First-principles data

the reaction HI* → H* + I* on Mo(110) precovered with 1.8 CH2CHCHCH2 per nm², 1.12 nm² cell | harmonic transition-state theory on RPBE//rev-vdW-DF2 (remark: the layer has a lower arrangement that the search missed; the saddle is mainly another motion than the bond's breaking) | lg(k_fwd/s⁻¹) at 200 °C: 11.5 | lg(k_fwd/s⁻¹) at 300 °C: 11.7 | lg(k_fwd/s⁻¹) at 400 °C: 11.8 | 300 °C reverse rate constant per site at unit coverages, log10(k/s⁻¹): -9.8
H2O* → OH* + H* on Ir(111) precovered with 2.9 PF3/nm², cell cross-section 1.03 nm^2 | harmonic transition-state theory on RPBE//rev-vdW-DF2 | lg(k_fwd/s⁻¹) at 200 °C: 3.2 | lg(k_fwd/s⁻¹) at 300 °C: 4.8 | lg(k_fwd/s⁻¹) at 400 °C: 5.9 | 300 °C reverse rate constant per site at unit coverages, log10(k/s⁻¹): 9.4
reaction Rh(C2H4)2(acac)* → Rh(CH3C(O)CHC(CH2)O)(C2H4)2* + H* on Rh(111) precovered with 1.3 acac per nm², 1.57 nm² cell, acac: acetylacetonate | harmonic transition-state theory on RPBE//rev-vdW-DF2 (remark: may be too fast, as any rise to the separated fragments isn't counted; the reactant is unbound in this method, so this means little) | lg(k_fwd/s⁻¹) at 200 °C: 7.4 | lg(k_fwd/s⁻¹) at 300 °C: 8.4 | lg(k_fwd/s⁻¹) at 400 °C: 9.0